Computed values

## Ca2EuSiO5 [P4mm]
r²SCAN results
total magnetic moment per atom: 0.78 μ_B/atom

## Rh3Pb2Se2 [R-3m]
r²SCAN results
total magnetic moment per atom: 0.00 μ_B/atom

## Au2MnIn [Fm-3m]
r²SCAN results
total magnetic moment per atom: 1.06 μ_B/atom

## Co4FeY [P-6m2, #187]
r²SCAN results
total magnetic moment per atom: 1.50 μ_B/atom

## Am2Ba3O5Te [Pmmm, #47]
r²SCAN results
total magnetic moment per atom: 0.00 μ_B/atom

## RbLiSiF6 [P312]
r²SCAN results
total magnetic moment per atom: 0.00 μ_B/atom

## AlKO6Pd2 [P-31m, #162]
r2SCAN+rVV10 results
total magnetic moment per atom: 0.00 μ_B/atom

## TiTc2O6 [P-31m]
r2SCAN+U results
total magnetic moment per atom: 0.00 μ_B/atom

## BaSb [P6_3/mmc, #194]
r2SCAN+rVV10 results
total magnetic moment per atom: 0.00 μ_B/atom

## vacancy-ordered double perovskite Cl6Rb2Te
r2SCAN+rVV10 results
total magnetic moment per atom: 0.00 μ_B/atom

## Cu2O2Yb [I4_1/amd, #141]
r²SCAN results
total magnetic moment per atom: 0.00 μ_B/atom

## Mn4Pt3CuSb4 [P-43m]
r²SCAN results
total magnetic moment per atom: 1.43 μ_B/atom

## Bi3Te3BrCl2 [P63cm]
r2SCAN+rVV10 results
total magnetic moment per atom: 0.00 μ_B/atom

## AsNi2 [P4/nmm, #129]
r²SCAN results
total magnetic moment per atom: 0.00 μ_B/atom

## MnFeIrO6 [P-31c]
r²SCAN results
remark: the magnetic order is undecided
total magnetic moment per atom: 0.67 μ_B/atom

## C2Nb3Re4Ti [P4mm, #99]
r²SCAN results
total magnetic moment per atom: 0.00 μ_B/atom

## CdHgO2 [Cmcm, #63]
r²SCAN results
total magnetic moment per atom: 0.00 μ_B/atom

## CoFe4Ir2Rh [R-3m, #166]
r²SCAN results
total magnetic moment per atom: 2.23 μ_B/atom

## Bi2Dy [Cmce, #64]
r²SCAN results
remark: 4f moments left out
total magnetic moment per atom: 0.00 μ_B/atom

## Cl4CsFe [C2/m, #12]
r2SCAN+U+rVV10 results
total magnetic moment per atom: 0.00 μ_B/atom

## BaCoN [Pnma, #62]
r²SCAN results
remark: the magnetic order is undecided
total magnetic moment per atom: 0.59 μ_B/atom

## BaMnO2 [R-3m]
r2SCAN+U results
total magnetic moment per atom: 0.00 μ_B/atom

## Ni3P4S2 [P2_1/c, #14]
r²SCAN results
total magnetic moment per atom: 0.00 μ_B/atom

## Li4S4Sn [P4_2/nmc, #137]
r²SCAN results
total magnetic moment per atom: 0.00 μ_B/atom